Calculated properties

When the (11-1) facet of CaReO4 (space group P21/c) is calculated with r²SCAN, the E_vac − E_VBM is 4.6 eV. We ran r2SCAN+rVV10 on the (110) facet of Hg2Ta2O7 pyrochlore and found that its E_vac − E_VBM is 5.0 eV. We ran GGA-PBEsol on the (111) facet of Mg2MnTiN4 (space group P2/m) and found that its E_vac − E_VBM is 4.1 eV. When the (010) facet of CuGaTeS (space group Cc) is calculated with r²SCAN, the E_vac − E_VBM is 5.2 eV. When the (10-1) facet of CuAlMo2O8 (space group P-1) is calculated with r²SCAN, the E_vac − E_VBM is 6.8 eV. We ran r²SCAN on the (11-20) facet of AlSb (space group P63mc) and found that its E_vac − E_VBM is 5.2 eV. Experimentally, AlSb (F-43m) has an ionisation energy of 5.2 eV. We ran r²SCAN on the (20-1) facet of KV5Se8 (space group C2/m) and found that its E_vac − E_VBM is 3.8 eV. We ran r²SCAN on the (0001) surface of β-InSe (space group P63/mmc) and found that its E_vac − E_VBM is 6.0 eV. We ran r²SCAN on the (010) facet of ScCrTa2O8 (space group Imm2) and found that its E_vac − E_VBM is 6.5 eV. When the (20-3) facet of Na2Ba4(O2)5 (space group C2/m) is calculated with r²SCAN, the E_vac − E_VBM is 4.3 eV. We ran r²SCAN on the (02-21) facet of Mg3V2O8 (space group R-3m) and found that its E_vac − E_VBM is 7.8 eV. We ran r2SCAN+U+rVV10 on the (10-11) facet of MgNi2F6 (space group P-31m) and found that its E_vac − E_VBM is 8.1 eV.